Simulation summary

Q: What does r2SCAN+rVV10 give for a C atom (bonded to 2 H, C and Zn) of intact adsorbed ZnEt2 on monoclinic HfO<sub>2</sub>(-111) hydroxylated to 2.3 bridged and 2.3 terminal OH groups/nm² (surface coverage 0.76 nm⁻²)?
A: The min. C-H bond distance is 1.10 angstrom, the maximum C–H bond length is 1.11 angstrom, the bonded C–C distance is 1.53 angstrom, the d(C–Zn) is 1.99 angstrom and the vertical position with respect to the top non-H surface atom prior to adsorption is 1.1 angstrom.

Q: What does r2SCAN+rVV10 give for a C atom (bonded to 3 H and Al; one of 3 alike) of intact adsorbed AlMe3 on (0001) face of beta-Si<sub>3</sub>N<sub>4</sub> bearing 6.0 NH<sub>2</sub> and 6.0 NH species per square nanometre (surface coverage 0.67 nm⁻²)?
A: The min. C-H bond distance is 1.09 angstrom, the maximum C–H bond length is 1.10 angstrom, the d(C–Al) is 1.98 angstrom and the vertical position with respect to the top non-H surface atom prior to adsorption is 2.4 angstrom.

Q: What does r2SCAN+rVV10 give for a C atom (in a molecule with no bond to the surface; bonded to 2 H and 2 C) of intact adsorbed Si(nPr)Cl3 on a-SiO<sub>2</sub> functionalized with OH at 4.1 groups/nm² (surface coverage 0.69 nm⁻²) (remark: one small patch, and a learned potential made the glass; the surface is metastable, as it has a lower form)?
A: The min. C-H bond distance is 1.09 angstrom, the maximum C–H bond length is 1.10 angstrom, the smallest bond length d(C–C) is 1.52 angstrom, the maximum bond distance r<sub>max</sub>(C–C) is 1.53 angstrom and the vertical position with respect to the top non-H surface atom prior to adsorption is -0.6 angstrom.

Q: What does r2SCAN+rVV10 give for a C atom (in C8H20N2Si; bonded to 2 H, N and C; one of 4 alike) of reacted SiH2(NEt2)2 (split into C8H20N2Si (on Ru) and 2 × H (on Ru)) on bare Ru(0001) slab (surface coverage 0.63 nm⁻²) (remark: other products may be lower)?
A: The min. C-H bond distance is 1.10 angstrom, the maximum C–H bond length is 1.12 angstrom, the d(C–N) is 1.46 angstrom, the bonded C–C distance is 1.52 angstrom and the vertical position with respect to the top non-H surface atom prior to adsorption is 3.2 angstrom.

Task: estimate the r2SCAN+rVV10 result for a C atom (in C4H12N2Sn; bonded to 3 H and N; one of 4 alike) of reacted Sn(NMe2)4 (split into C4H12Cl2N2Sn (with Cl2 from the slab, with no bond to the surface) and 2 × C2H6N (on Si)) on Cl-covered Si(100)-p(2×1) with all dimers doubly occupied (one Cl per dimer Si) (surface coverage 0.85 nm⁻²) (remark: other products may be lower).
Answer: min. C-H bond distance 1.09 angstrom, maximum C–H bond length 1.10 angstrom, d(C–N) 1.45 angstrom and vertical position with respect to the top non-H surface atom prior to adsorption 3.6 angstrom

Q: What does r2SCAN+rVV10 give for a C atom (bonded to 3 H and Pt, and to 2 Ru of the surface) of intact adsorbed Pt(MeCp)Me3 on clean RuAl(110) surface (surface coverage 1.00 nm⁻²) (remark: partly dissociated, with a bond stretched by over 18%; at best metastable, as a reacted form is lower)?
A: The min. C-H bond distance is 1.10 angstrom, the maximum C–H bond length is 1.19 angstrom, the d(C–Pt) is 2.11 angstrom, the shortest C–Ru_surf bond distance is 2.33 angstrom, the longest C–Ru bond length to the surface is 2.54 angstrom and the vertical position with respect to the top non-H surface atom prior to adsorption is 2.2 angstrom.

Task: estimate the r2SCAN+rVV10 result for a C atom (bonded to 3 H and C) of intact adsorbed BuSH on O-covered Ir(111) (0.25 ML, fcc sites, 2×2) (surface coverage 0.98 nm⁻²).
Answer: min. C-H bond distance 1.09 angstrom, maximum C–H bond length 1.10 angstrom, bonded C–C distance 1.52 angstrom and vertical position with respect to the top non-H surface atom prior to adsorption 2.6 angstrom